Relaxed structures from a DFT study of the Ga vacancy at the Ga core of the 90° Shockley partial in GaSb (F-43m)

They can include metastable forms and reference structures, such as a clean host or a free molecule. Learned potentials proposed many of the starting structures, and made any amorphous part.

The defect in the dipole's cell (Ga287Sb288, charge +1), relaxed in r2SCAN:
575
Lattice="21.2393 -21.3152 0.0118 23.7565 21.3152 -0.032 0 0 17.3492" pbc="T T T"
Sb 16.985 -14.642 0.009
Ga 19.496 -13.755 0.008
Sb 11.882 -11.112 0.022
Sb 19.449 -11.092 0.003
Ga 21.958 -10.211 0.002
Sb 21.98 -7.549 -0.001
Sb 29.423 -7.548 -0.001
Ga 24.488 -6.659 -0.003
Ga 31.917 -6.69 0.015
Ga 9.307 -6.627 0.02
Sb 9.25 -3.967 0.029
Sb 31.965 -4.04 0.015
Ga 4.171 -3.103 0.017
Sb 3.905 -0.437 0.024
Sb 8.351 3.103 0.002
Sb 22.833 3.1 -0.013
Sb 38.366 3.061 0.002
Sb 15.511 3.267 -0.009
Ga 25.361 4.008 -0.012
Ga 40.866 4.014 -0.014
Ga 17.981 4.078 0.012
Sb 33.096 6.594 0.021
Sb 18.072 6.707 0.01
Sb 25.489 6.664 -0.006
Ga 28.014 7.541 -0.002
Ga 35.63 7.51 -0.006
Ga 13.128 7.611 -0.006
Ga 20.554 7.579 0
Sb 13.128 10.227 -0.003
Sb 20.581 10.224 0.001
Sb 28.059 10.204 -0.004
Ga 15.615 11.073 0.03
Ga 23.067 11.118 -0.008
Ga 30.578 11.086 0.011
Sb 23.035 13.773 -0.012
Sb 30.562 13.756 -0.002
Ga 18.064 14.588 -0.016
Ga 25.528 14.662 -0.014
Sb 25.43 17.32 -0.022
Ga 20.42 18.188 -0.02
Ga 8.84 0.438 0.064
Ga 33.071 3.903 0.065
Sb 15.591 13.705 0.07
Ga 34.468 -3.253 0.186
Ga 14.898 0.719 0.373
Sb 34.992 -0.675 0.694
Ga 12.627 0.651 1.403
Sb 37.637 -0.65 1.912
Sb 13.237 -3.891 2.043
Sb 11.877 3.17 2.039
Ga 13.179 -6.571 2.119
Ga 15.846 -3.06 2.146
Sb 31.083 -0.494 2.117
Sb 23.709 -0.449 2.114
Ga 26.26 0.461 2.076
Ga 42.573 0.475 2.123
Sb 26.622 3.106 2.145
Ga 7.058 4.049 2.102
Ga 14.281 4.163 2.123
Ga 9.418 7.62 2.102
Sb 21.673 17.298 2.147
Ga 24.144 18.201 2.143
Sb 23.856 20.865 2.129
Sb 18.415 -18.193 2.173
Ga 20.908 -17.297 2.173
Sb 20.769 -14.643 2.173
Sb 28.206 -14.626 2.152
Ga 15.665 -13.801 2.178
Ga 23.263 -13.76 2.167
Sb 15.652 -11.112 2.172
Sb 23.206 -11.102 2.169
Sb 30.625 -11.073 2.152
Ga 33.121 -10.255 2.167
Ga 10.624 -10.178 2.194
Ga 18.178 -10.217 2.174
Ga 25.697 -10.21 2.165
Sb 25.71 -7.554 2.167
Sb 33.112 -7.635 2.17
Sb 10.64 -7.482 2.179
Sb 18.207 -7.544 2.171
Ga 20.734 -6.665 2.169
Ga 28.2 -6.661 2.163
Sb 5.474 -3.973 2.195
Sb 20.848 -3.999 2.162
Sb 28.287 -4.006 2.162
Ga 38.01 -3.264 2.166
Ga 30.786 -3.151 2.185
Ga 23.377 -3.1 2.158
Ga 7.982 -3.033 2.214
Sb 16.424 -0.443 2.193
Ga 5.154 0.455 2.219
Ga 18.901 0.452 2.181
Sb 4.626 3.093 2.159
Sb 19.151 3.107 2.165
Ga 36.945 3.852 2.164
Ga 21.644 4.007 2.166
Ga 29.197 3.964 2.155
Sb 29.29 6.638 2.158
Sb 36.891 6.559 2.155
Sb 21.765 6.662 2.165
Sb 14.355 6.774 2.17
Ga 31.838 7.495 2.203
Ga 16.846 7.581 2.174
Ga 24.262 7.566 2.165
Sb 16.86 10.211 2.19
Sb 24.307 10.224 2.163
Sb 31.868 10.189 2.176
Ga 19.337 11.101 2.169
Ga 26.812 11.115 2.163
Sb 19.301 13.746 2.167
Sb 26.796 13.778 2.158
Ga 21.777 14.646 2.158
Ga 29.304 14.677 2.165
Ga 35.59 -6.799 2.278
Sb 7.747 -0.362 2.345
Sb 34.288 3.006 2.289
Sb 35.563 -4.171 2.377
Ga 33.537 0.445 2.604
Sb 12.703 -0.393 3.902
Sb 41.266 -0.458 4.227
Ga 29.844 0.448 4.24
Ga 38.683 0.454 4.192
Ga 10.667 4.148 4.205
Sb 22.154 -18.207 4.345
Ga 24.629 -17.308 4.339
Sb 24.496 -14.659 4.341
Sb 16.982 -14.649 4.344
Ga 19.496 -13.761 4.342
Ga 26.97 -13.767 4.331
Sb 19.449 -11.097 4.344
Sb 26.911 -11.121 4.336
Ga 14.398 -10.181 4.339
Ga 21.959 -10.216 4.34
Ga 29.384 -10.233 4.323
Sb 21.979 -7.553 4.34
Sb 29.374 -7.604 4.333
Sb 14.416 -7.491 4.318
Ga 31.875 -6.835 4.337
Ga 24.484 -6.662 4.337
Ga 16.962 -6.641 4.346
Sb 31.874 -4.221 4.331
Sb 17.06 -3.972 4.342
Sb 24.589 -4.001 4.332
Sb 9.426 -3.807 4.348
Ga 4.136 -3.119 4.346
Ga 19.627 -3.108 4.344
Ga 27.094 -3.103 4.329
Ga 12.088 -2.992 4.253
Sb 3.832 -0.454 4.337
Sb 27.346 -0.448 4.304
Ga 1.309 0.459 4.323
Ga 15.173 0.462 4.309
Ga 22.57 0.456 4.337
Sb 15.454 3.12 4.257
Sb 22.866 3.107 4.329
Sb 38.339 3.095 4.315
Sb 8.217 3.229 4.316
Ga 17.936 4.004 4.32
Ga 25.392 4.01 4.322
Ga 40.866 4.006 4.304
Sb 18.04 6.654 4.336
Sb 25.514 6.672 4.326
Sb 10.653 6.769 4.256
Ga 20.529 7.543 4.329
Ga 35.632 7.493 4.334
Ga 13.125 7.628 4.323
Ga 28.038 7.559 4.324
Sb 13.119 10.247 4.34
Sb 20.565 10.194 4.331
Sb 28.089 10.231 4.325
Ga 23.052 11.099 4.331
Ga 30.614 11.134 4.334
Sb 23.021 13.754 4.327
Sb 30.627 13.823 4.324
Ga 18.061 14.606 4.344
Ga 25.512 14.644 4.322
Sb 25.404 17.3 4.315
Ga 20.424 18.204 4.309
Sb 11.885 -11.124 4.353
Ga 9.396 -6.518 4.352
Sb 39.228 -4.062 4.358
Sb 20.044 -0.464 4.363
Sb 30.422 3.06 4.355
Sb 33.09 6.585 4.404
Ga 15.621 11.05 4.364
Sb 15.608 13.675 4.406
Ga 34.285 -3.279 4.542
Ga 33.053 3.891 4.464
Ga 8.803 0.658 4.633
Sb 33.789 -0.687 5.066
Ga 11.096 0.738 5.626
Sb 31.133 -0.665 6.258
Sb 37.682 -0.501 6.422
Ga 42.518 0.458 6.41
Sb 11.806 3.202 6.368
Ga 14.277 4.053 6.39
Ga 9.425 7.603 6.44
Sb 23.829 20.867 6.445
Sb 18.386 -18.204 6.512
Ga 20.887 -17.308 6.516
Sb 20.755 -14.652 6.517
Sb 28.199 -14.612 6.52
Ga 23.252 -13.771 6.514
Ga 15.714 -13.746 6.517
Sb 15.675 -11.074 6.511
Sb 23.195 -11.113 6.514
Sb 30.629 -11.081 6.49
Ga 10.626 -10.19 6.521
Ga 18.197 -10.199 6.516
Ga 25.686 -10.228 6.509
Ga 33.117 -10.237 6.522
Sb 25.694 -7.575 6.509
Sb 33.109 -7.613 6.531
Sb 10.639 -7.495 6.516
Sb 18.219 -7.532 6.518
Ga 20.745 -6.661 6.515
Ga 28.185 -6.706 6.507
Ga 13.171 -6.578 6.505
Sb 28.241 -4.062 6.505
Sb 5.445 -4.012 6.503
Sb 20.859 -3.999 6.518
Sb 13.211 -3.885 6.51
Ga 30.732 -3.265 6.48
Ga 37.97 -3.165 6.506
Ga 7.947 -3.079 6.492
Ga 15.816 -3.112 6.543
Ga 23.388 -3.102 6.51
Sb 16.247 -0.459 6.524
Sb 23.703 -0.45 6.538
Ga 18.809 0.456 6.52
Ga 26.223 0.478 6.506
Sb 4.616 3.111 6.506
Sb 19.126 3.104 6.495
Sb 26.601 3.119 6.506
Ga 21.64 3.999 6.497
Ga 29.158 4.001 6.497
Ga 37.054 3.983 6.523
Ga 7.054 4.07 6.506
Sb 36.96 6.649 6.5
Sb 14.328 6.692 6.474
Sb 21.756 6.656 6.498
Sb 29.275 6.663 6.504
Ga 16.818 7.545 6.499
Ga 31.816 7.533 6.54
Ga 24.261 7.551 6.495
Sb 16.844 10.183 6.53
Sb 24.302 10.209 6.496
Sb 31.86 10.213 6.512
Ga 19.328 11.066 6.499
Ga 26.809 11.094 6.494
Sb 19.304 13.711 6.497
Sb 26.783 13.756 6.488
Ga 21.769 14.645 6.492
Ga 29.291 14.643 6.486
Sb 21.666 17.302 6.483
Ga 24.138 18.203 6.479
Ga 35.597 -6.791 6.579
Sb 35.57 -4.162 6.645
Sb 7.432 -0.448 6.591
Ga 4.932 0.456 6.556
Sb 34.527 3.061 6.631
Ga 35.249 0.491 6.935
Sb 11.34 -0.373 8.177
Ga 38.921 0.433 8.546
Ga 30.121 0.451 8.544
Ga 10.667 4.145 8.55
Ga 11.744 -3.015 8.606
Sb 27.53 -0.456 8.598
Sb 41.41 -0.466 8.619
Sb 8.286 3.105 8.646
Sb 30.466 3.09 8.635
Sb 15.444 3.297 8.641
Sb 10.644 6.758 8.615
Ga 13.131 7.576 8.645
Sb 25.413 17.304 8.647
Sb 22.154 -18.208 8.688
Ga 24.634 -17.311 8.693
Sb 24.507 -14.656 8.685
Sb 16.986 -14.643 8.688
Ga 19.496 -13.754 8.689
Ga 26.978 -13.738 8.692
Sb 11.883 -11.113 8.695
Sb 19.448 -11.091 8.689
Sb 26.931 -11.091 8.683
Ga 14.4 -10.19 8.686
Ga 21.958 -10.212 8.684
Ga 29.417 -10.208 8.669
Sb 21.981 -7.55 8.686
Sb 29.427 -7.561 8.675
Sb 14.42 -7.502 8.678
Ga 16.962 -6.65 8.696
Ga 24.489 -6.662 8.681
Ga 31.917 -6.691 8.691
Ga 9.32 -6.642 8.684
Sb 39.216 -4.096 8.652
Sb 9.24 -3.973 8.674
Sb 17.068 -3.98 8.712
Sb 24.598 -3.999 8.681
Sb 31.965 -4.042 8.688
Ga 4.152 -3.121 8.679
Ga 19.622 -3.11 8.692
Ga 27.108 -3.096 8.672
Sb 3.795 -0.462 8.738
Sb 19.907 -0.455 8.733
Ga 1.251 0.448 8.691
Ga 8.745 0.45 8.694
Ga 22.454 0.456 8.693
Ga 15.475 0.704 8.72
Sb 22.826 3.099 8.679
Sb 38.365 3.059 8.677
Ga 33.075 3.903 8.741
Ga 25.361 4.008 8.674
Ga 40.865 4.013 8.663
Ga 17.981 4.058 8.662
Sb 33.098 6.594 8.695
Sb 18.046 6.693 8.673
Sb 25.489 6.665 8.673
Ga 28.016 7.542 8.675
Ga 35.633 7.508 8.667
Ga 20.541 7.561 8.667
Sb 13.127 10.2 8.659
Sb 20.567 10.208 8.673
Sb 28.062 10.206 8.67
Ga 15.611 11.06 8.699
Ga 23.056 11.103 8.664
Ga 30.583 11.086 8.684
Sb 15.586 13.694 8.741
Sb 23.023 13.759 8.661
Sb 30.565 13.758 8.664
Ga 18.06 14.58 8.658
Ga 25.516 14.647 8.657
Ga 20.415 18.184 8.655
Ga 34.469 -3.254 8.861
Sb 34.997 -0.676 9.365
Ga 11.903 0.684 10.501
Sb 37.639 -0.655 10.587
Sb 28.22 -14.656 10.845
Sb 23.209 -11.105 10.848
Sb 30.634 -11.103 10.834
Ga 33.126 -10.272 10.836
Sb 25.716 -7.559 10.846
Sb 33.114 -7.649 10.838
Ga 28.207 -6.67 10.838
Ga 13.136 -6.544 10.82
Sb 28.297 -4.015 10.837
Sb 13.132 -3.836 10.792
Ga 38.01 -3.269 10.84
Ga 15.739 -3.074 10.84
Ga 23.372 -3.102 10.846
Sb 23.693 -0.451 10.832
Sb 31.098 -0.497 10.792
Ga 26.253 0.46 10.769
Ga 42.543 0.47 10.809
Sb 4.652 3.095 10.848
Sb 26.619 3.103 10.826
Sb 11.812 3.297 10.762
Ga 36.945 3.852 10.839
Ga 7.111 4.011 10.837
Ga 21.6 3.991 10.842
Ga 29.197 3.961 10.833
Sb 21.736 6.648 10.841
Sb 29.287 6.633 10.835
Sb 36.89 6.559 10.83
Sb 14.333 6.754 10.839
Ga 9.435 7.581 10.814
Ga 16.831 7.561 10.85
Ga 24.242 7.552 10.838
Sb 24.293 10.211 10.837
Ga 19.327 11.087 10.844
Ga 26.801 11.1 10.835
Sb 19.293 13.734 10.842
Sb 26.781 13.762 10.829
Ga 21.769 14.635 10.833
Ga 29.291 14.652 10.833
Sb 21.665 17.288 10.821
Ga 24.137 18.19 10.818
Sb 23.814 20.851 10.827
Sb 18.411 -18.195 10.851
Ga 20.903 -17.297 10.855
Sb 20.768 -14.645 10.852
Ga 15.664 -13.803 10.856
Ga 23.261 -13.761 10.851
Sb 15.651 -11.113 10.854
Ga 10.619 -10.195 10.866
Ga 18.175 -10.215 10.86
Ga 25.699 -10.213 10.852
Sb 10.619 -7.502 10.856
Sb 18.203 -7.539 10.871
Ga 20.732 -6.665 10.856
Sb 5.446 -3.999 10.855
Sb 20.841 -3.999 10.867
Ga 30.793 -3.154 10.861
Ga 7.958 -3.095 10.872
Sb 7.692 -0.426 10.946
Ga 5.091 0.45 10.882
Ga 18.632 0.462 10.89
Sb 19.072 3.099 10.854
Ga 14.287 4.133 10.858
Ga 31.836 7.488 10.878
Sb 16.848 10.196 10.863
Sb 31.861 10.181 10.852
Ga 35.59 -6.806 10.951
Sb 35.563 -4.177 11.05
Sb 15.977 -0.405 11.027
Sb 34.291 3.006 10.964
Ga 33.548 0.444 11.279
Sb 41.253 -0.463 12.915
Ga 29.86 0.447 12.911
Ga 38.673 0.451 12.872
Sb 22.164 -18.208 13.018
Ga 24.642 -17.312 13.023
Sb 16.98 -14.655 13.018
Sb 24.505 -14.663 13.017
Ga 19.493 -13.766 13.017
Ga 26.986 -13.784 13.021
Sb 11.879 -11.124 13.032
Sb 19.451 -11.104 13.018
Sb 26.92 -11.135 13.013
Ga 14.388 -10.171 13.011
Ga 21.959 -10.221 13.015
Ga 29.392 -10.245 13.001
Sb 21.986 -7.561 13.014
Sb 29.381 -7.614 13.005
Sb 14.394 -7.475 13
Ga 31.881 -6.843 13.008
Ga 24.489 -6.665 13.011
Ga 9.35 -6.593 13.034
Ga 16.934 -6.607 13.027
Sb 31.88 -4.228 13.004
Sb 39.228 -4.065 13.034
Sb 24.597 -4.008 13.005
Sb 9.317 -3.905 13.033
Sb 16.989 -3.926 13.046
Ga 4.14 -3.133 13.024
Ga 19.566 -3.093 13.018
Ga 27.102 -3.108 13
Ga 11.867 -2.951 12.993
Sb 3.828 -0.47 13.013
Sb 27.367 -0.455 12.973
Sb 11.828 -0.24 12.962
Ga 1.304 0.456 12.995
Ga 22.441 0.453 13.003
Sb 22.827 3.096 13.002
Sb 30.427 3.059 13.029
Sb 38.334 3.093 12.991
Sb 8.358 3.163 13.018
Sb 15.35 3.176 13.049
Ga 17.88 3.993 13.027
Ga 25.365 3.997 12.992
Ga 40.86 4.001 12.979
Sb 18.01 6.648 13.023
Sb 10.674 6.743 12.981
Sb 25.494 6.66 12.999
Ga 20.507 7.533 13.009
Ga 28.022 7.543 12.998
Ga 35.631 7.493 13.01
Ga 13.134 7.625 13.023
Sb 13.125 10.244 13.012
Sb 20.555 10.186 13.008
Sb 28.07 10.212 13
Ga 15.625 11.048 13.043
Ga 23.043 11.091 13.007
Ga 30.593 11.104 13.011
Sb 23.016 13.748 13.002
Sb 30.589 13.785 13.002
Ga 18.061 14.604 13.02
Ga 25.509 14.637 12.998
Sb 25.404 17.294 12.988
Ga 20.424 18.201 12.985
Sb 19.847 -0.436 13.063
Ga 8.951 0.555 13.112
Ga 33.056 3.89 13.139
Ga 10.798 4.119 13.114
Sb 33.09 6.584 13.08
Sb 15.609 13.672 13.081
Ga 34.29 -3.283 13.215
Ga 14.622 0.596 13.202
Sb 33.798 -0.69 13.74
Sb 31.143 -0.668 14.931
Sb 37.679 -0.501 15.104
Ga 26.213 0.475 15.149
Ga 42.526 0.458 15.087
Ga 9.44 7.604 15.149
Sb 23.844 20.869 15.125
Sb 18.385 -18.205 15.183
Ga 20.886 -17.313 15.184
Sb 20.756 -14.657 15.188
Sb 28.229 -14.658 15.186
Ga 23.252 -13.775 15.186
Ga 15.711 -13.749 15.186
Sb 15.674 -11.078 15.174
Sb 23.198 -11.118 15.185
Sb 30.632 -11.081 15.172
Ga 10.618 -10.192 15.201
Ga 18.194 -10.197 15.18
Ga 25.688 -10.228 15.177
Ga 33.121 -10.239 15.198
Sb 25.698 -7.577 15.179
Sb 33.112 -7.614 15.204
Sb 10.623 -7.502 15.203
Sb 18.217 -7.531 15.174
Ga 20.742 -6.658 15.175
Ga 28.188 -6.706 15.175
Ga 13.141 -6.542 15.174
Sb 28.247 -4.063 15.175
Sb 5.446 -4.006 15.192
Sb 20.849 -3.997 15.165
Sb 13.119 -3.853 15.204
Ga 30.738 -3.268 15.152
Ga 37.971 -3.165 15.182
Ga 7.95 -3.084 15.199
Ga 23.379 -3.104 15.167
Ga 15.702 -3.008 15.223
Sb 23.688 -0.452 15.157
Sb 7.613 -0.423 15.215
Ga 5.063 0.453 15.151
Ga 18.529 0.465 15.22
Sb 11.881 2.909 15.167
Sb 4.651 3.099 15.17
Sb 19.084 3.092 15.187
Sb 26.594 3.115 15.169
Ga 7.114 4.002 15.203
Ga 21.605 3.986 15.168
Ga 29.153 3.997 15.165
Ga 37.051 3.983 15.199
Ga 14.178 4.12 15.222
Sb 21.741 6.648 15.175
Sb 36.957 6.649 15.176
Sb 14.34 6.737 15.185
Sb 29.27 6.659 15.176
Ga 24.248 7.545 15.169
Ga 31.811 7.529 15.215
Ga 16.826 7.564 15.199
Sb 16.854 10.199 15.212
Sb 24.297 10.206 15.172
Sb 31.853 10.207 15.19
Ga 19.336 11.079 15.178
Ga 26.804 11.092 15.171
Sb 19.311 13.721 15.173
Sb 26.781 13.756 15.166
Ga 29.289 14.646 15.171
Ga 21.776 14.652 15.169
Sb 21.675 17.308 15.159
Ga 24.15 18.206 15.157
Ga 35.599 -6.792 15.255
Sb 35.571 -4.163 15.321
Sb 34.526 3.061 15.307
Sb 15.875 -0.332 15.391
Ga 35.247 0.491 15.615
Sb 11.283 -0.351 16.755
Ga 38.925 0.436 17.222
Ga 30.116 0.451 17.209
Ga 10.763 4.124 17.2
Sb 22.157 -18.212 17.349
Ga 24.635 -17.32 17.347
Sb 24.511 -14.661 17.35
Ga 26.982 -13.742 17.336
Sb 26.932 -11.093 17.344
Ga 14.402 -10.196 17.344
Ga 29.411 -10.19 17.336
Sb 14.428 -7.515 17.316
Ga 16.963 -6.641 17.342
Sb 39.22 -4.089 17.328
Sb 17.063 -3.974 17.321
Sb 24.596 -3.997 17.34
Ga 19.616 -3.105 17.335
Ga 27.106 -3.095 17.337
Ga 11.715 -2.907 17.343
Sb 19.936 -0.454 17.297
Sb 27.522 -0.454 17.251
Sb 41.416 -0.462 17.295
Ga 1.329 0.452 17.34
Ga 22.467 0.457 17.304
Sb 30.462 3.09 17.305
Sb 10.66 6.742 17.308
